First-principles data

[r²SCAN+rVV10] bare Mo(110), surface Mo atom (bonded to 10 Mo, and to 2 Cl of the adsorbate; 0.1 Å above the adsorbate-free surface's top heavy atom) beside reacted SiCl2 (split into Si (on Mo) and 2 × Cl (on Mo)), coverage 0.89 per nm² (remark: other products may be lower): shortest Mo–Mo bond length = 2.72 Å, Mo-Mo bond length (max) = 3.14 Å, shortest Mo–Cl_ads bond distance = 2.59 Å, d_max(Mo–Cl_ads) = 2.60 Å